{"formula": "amorphous phase of SiO2", "case": "reaction Si-O + HF → Si-F + H-O of one molecule with one Si-O bond, at one 1.62 Å bond picked for a low transition state, with the attacked Si bonded to 4 O, and the leaving O to 2 Si at an angle of 128° to the bond", "xc": "r²SCAN+rVV10", "remark": "barely checked against measurements; a learned potential made the glass; probably about 0.2 eV too low, to judge by coupled cluster on molecules; the highest of 2 saddles", "transition-state energy (relative to the free gas and the empty glass) [eV]": 0.45, "activation barrier (from the molecule's lowest state beside the bond) [eV]": 0.88}